Simulation summary

formula, symmetry, functional, result
orthorhombic Co5Mg2B4, Fmmm, r2SCAN meta-GGA, saturation magnetization 0.086 T; spin polarization P at the Fermi energy -56 %
NaNp2F9, Pnma, r2SCAN+U, saturation magnetization 0.42 T
C30H24MnN4O8, P-1, r2SCAN+rVV10, saturation magnetization 0.090 T
monoclinic PuKRb2Br6, P2_1/c, r2SCAN+U, saturation magnetization 0.15 T
tetragonal Ce5LiS8, I-4, r2SCAN meta-GGA, saturation magnetization 0.18 T
cubic Ni7Hf, Fm-3m, r2SCAN meta-GGA, saturation magnetization 0.40 T; spin polarization P at the Fermi energy -78 %
cubic AlCo7, Fm-3m, r2SCAN meta-GGA, saturation magnetization 1.53 T; spin polarization P at the Fermi energy -68 %
rhombohedral Pa3ThO8, R-3m, r2SCAN meta-GGA, saturation magnetization 0.21 T; spin polarization P at the Fermi energy 97 %